Formula & Space group & System & Method & Remark & Highest phonon wavenumber at q = 0 (without LO–TO splitting) [cm-1] \\
\hline
CuRu3Al2 & P-3m1 & - & PET-OMat-S (machine-learned potential) & without LO-TO splitting & 334 \\
RuPdNi2Si4 & Pm & - & SevenNet-0 (machine-learned potential) & without LO-TO splitting & 367 \\
CdHgTe2 & P3m1 & ε_[11-20] = -1%, uniaxial & PET-OMAD-S (machine-learned potential) & without LO-TO splitting & 144 \\
NaLiTa2O6 & R3 & - & PBE & without LO-TO splitting & 905 \\